First-principles data

| formula | symmetry | system | theory | remark | result |
|---|---|---|---|---|---|
| clean monoclinic HfO2(-111) surface | - | ligand transfer O* + COCl2 → O-COCl* + Cl*, which hands Cl to a top Hf atom (originally bonded to 6 O), 1.31 nm² surface cell | rev-vdW-DF2//r²SCAN+rVV10 | not checked against measurements | adsorption energy before reaction (negative if bound) -0.72 eV; energy of reaction, separated reactants to product -2.49 eV; best-site reaction energy, ΔE_r, with the separated reactants as the zero of energy -2.68 eV |
| uncovered (111) face of rhodium | - | band of the rock of CH3 bonded to Si (the higher in wavenumber of 2 such; 3 modes per cell) at the reacting site after the step SiMe3(NMe2) → SiMe3* + NMe2*, cell area 1.0 nm² | rev-vdW-DF2 | not checked against measurements; the product may have lower forms | infrared intensity per cell for polarization perpendicular to the surface 46 km/mol |
| α-cristobalite SiO2(101) with 4.9 single silanols per nm² | - | band of the skeletal bend at Ru bonded to six C and O (mixed with the skeletal bend at C bonded to O and Ru; skeletal bend at CH bonded to two C and Ru; one mode per cell) at the reacting site after the step Ru(chd)(CO)3 → Ru(chd)(CO)2* + CO (chd = 1,3-cyclohexadiene), 1.6 nm² cell | r²SCAN+rVV10 | the product may have lower forms | participation of the named motion in the band 27 % |
| stibnite Sb2S3 | Pnma | Pd at an interstitial site | DD-RSH-CAM | a lower state may be missing; less sure for a partly filled d or f shell; this method missed its lab check | (0/2-) defect level above the top of the valence band 1.25 eV; (0/2-) defect level below the bottom of the conduction band 0.57 eV |
| fourth transition state in the aqueous cleavage of the Hf-O bond of Hf(OH)3-OHf(OH)3 (a cluster model of HfO2) by H2O2 (keeping its O-O bond) | - | 3 further explicit waters, etchant at 1 mol/L, a path on which the metal first binds the new group; at this point: Hf-O breaks | ωB97M-V/SMD//B3LYP-D4 | - | WBI(Hf–O_leaving) 0.06; net atomic charge of the hafnium centre from intrinsic atomic orbitals 1.73 e; net atomic charge of the leaving O from IAO population analysis -0.82 e |
| transition state for the gas-phase ligand-exchange reaction SnH3Cl + SiH4 → SnH4 + SiH3Cl | - | singlet reaction channel | ωB97X-D3(BJ) | - | distance between the Si and Cl atoms of the bond being made 2.40 angstrom; Mayer bond order of the developing silicon–chlorine bond 0.60 |
| gaseous ZrCp(NMe2)3 | - | name: (cyclopentadienyl)tris(dimethylamido)zirconium | binary-encounter-Bethe (BEB) theory on G0W0 levels//ωB97X-D3(BJ) | not checked against measurements | electron-impact total ionization cross section (TICS) at 50 eV 42.6 Å²; electron-impact total ionization cross section (TICS) at 70 eV 44.6 Å²; electron-impact total ionization cross section (TICS) at 100 eV 43.1 Å²; electron-impact total ionization cross section (TICS) at 200 eV 33.8 Å²; electron-impact total ionization cross section (TICS) at 500 eV 19.7 Å²; electron-impact total ionization cross section (TICS) at 1000 eV 11.9 Å² |
| elementary step C2H6* → C2H5* + H* on the Al/Cu-terminated θ-CuAl2(101) surface | - | - | harmonic transition-state theory on rev-vdW-DF2 | this method missed its lab check on barriers | log₁₀ of the forward rate constant k_f (s⁻¹) at 200 °C -3.7; log₁₀ of the forward rate constant k_f (s⁻¹) at 300 °C -1.1; log₁₀ of the forward rate constant k_f (s⁻¹) at 400 °C 0.8; 300 °C reverse rate constant per site at unit coverages, log10(k/s⁻¹) 1.2; log10 of the reactive sticking coefficient at 300 °C -13.2 |
| non-crystalline In–Ga–Zn oxide with [In]:[Ga]:[Zn] = 2:3:1 | - | O atom (bonded to 1 In and 2 Ga; 3.77 Å from the defect) at interstitial H (charge +1; as a hydroxyl; nearest metals Ga at 2.4 Å, Ga at 2.5 Å, Ga at 2.9 Å, Ga at 2.9 Å and In at 3.4 Å) | DFT (r2SCAN) | such values missed their lab check; a learned potential made the glass | ¹⁷O quadrupole coupling C_Q (eQV_zz/h) 5.75 MHz; asymmetry parameter η of the electric field gradient tensor 0.60 |
| 3.6 I atoms nm⁻² on initially bare CoSi2(111) ending in a Si-Co-Si trilayer | - | 1.10 nm² surface cell | RPBE//r²SCAN+rVV10 | - | E_vac − E_F 4.46 eV; modification-induced work function change, ΔΦ -0.59 eV |
| hexagonal La2O3 | P-3m1 | Sn on La's site, net spin 1 μB at charge 0 and 0 μB at charge -1 | DD-r²SCAN + one-dimensional multiphonon theory with HSE06 coupling | one charge is never the lowest (negative U); the host also self-traps holes; other routes probably dominate; such values missed their lab check badly, and real capture can be far faster | direct non-radiative multiphonon capture cross-section for holes at 300 K, defect initially in charge state -1 1.5e-22 cm² |
| GaSb-I | - | Be substitutional on Ga neighboring H at an interstitial site, charge 0, C3v symmetry, atom: the defect's H, with 1 Be and 1 Sb as neighbours | DFT (r2SCAN) | - | ∠Be–H–Sb 180 deg |
| Si(110):H (one H per top Si atom) plus 3.2 nm⁻² of extra H | - | recoil ejection of SiH3 from the surface, T = 0 K, supercell area 1.25 nm², outward normal recoil of the whole SiH3 species, with its Si atom 0.91 Å deeper than the topmost atom and 1 Si–Si bond to the surface | DFT (r2SCAN) | this method missed its lab check on differences between elements' cohesive energies | neutral SiH3 removal energy at frozen geometry 2.88 eV |
| cubic Sc2O3 | Ia-3 | F migration by the vacancy mechanism, path: the lowest for long-range travel, on O's site, paired with a vacancy of O, charge +1 | DFT-PBEsol | a rival form or path lies close; not checked against measurements | migration volume ΔV_m = ∂E_m/∂P 2.2 Å³; rate of change of the diffusion barrier with equibiaxial tensile strain in the (001) plane, lowest value over orientations -111 meV/%; rate of change of the diffusion barrier with equibiaxial tensile strain in the (001) plane, highest value over orientations 83 meV/%; lower limit over orientations of the slope of hopping barrier versus tensile strain, uniaxial loading along [110] -46 meV/%; highest change in migration barrier per unit tensile strain over all orientations, uniaxial stress along [110] 51 meV/% |
| aqueous-phase TS2 for Si-N bond dissociation of the silicon nitride cluster Si(NH2)3-NH2 by F⁻ | - | 4 further explicit waters, etchant at 1 mol/L, associative path; at this point: H transfer | B3LYP-D4/C-PCM | - | r(Si–N_leaving) 1.765 angstrom; abs(ν_imag) 1050 cm⁻¹ |
| Ga on Si's site near the interface of Si3N4 on the polar faces of GaN | - | 1.7 Å into the amorphous Si3N4 from interface 1, the Ga face, (0001), of GaN against Si3N4, at a site bonded to 4 N | HISS | one site in one model; the glass itself may hold the carrier; involves a charge at which the stack's own anions bond to each other; the same calculation in HSE06 missed its lab check | (+1/0) charge transition level above the VBM of GaN 0.63 eV |